According to r²SCAN+U, Zn10Ni3O16 in C2/m (temperature: 450) has a lattice thermal conductivity along the most conductive direction at 450 K (BTE, r2SCAN+U) of 2.02 W/(m K), an average κ_L at 450 K without isotope scattering (r2SCAN+U, phonon BTE) of 1.67 W/(m K), a Γ_4ph/Γ_total of heat-carrying phonons at 450 K (r2SCAN+U, BTE) of 25.3 %, a phonon mean free path at 50% cumulative lattice thermal conductivity at 450 K (BTE, r2SCAN+U) of 9.3 nm, an a-axis lattice thermal conductivity κ_lat at 450 K (r2SCAN+U, phonon BTE) of 1.93 W/(m K) and a lattice thermal conductivity along the b axis at 450 K (BTE, r2SCAN+U) of 1.59 W/(m K).